First-principles data

Crystal; System; Theory; Remark; Band velocity relative to the undoped band's (corrected for the array's band folding, at the Fermi surface)
P-doped γ-InSe (space group R3m), 6.25% P on the Se sublattice, 1.1×10²¹ cm⁻³; bulk, neutral dopants in a periodic supercell, site with 3 In neighbors below the layer midplane (along z), pristine r2SCAN+rVV10 lattice constants, 3m site symmetry, SOC neglected; LAK on r2SCAN+rVV10 geometries; "not checked against measurements; another form is close in energy, and other methods may prefer it; the mass is rough, as the band is strongly mixed"; 0.97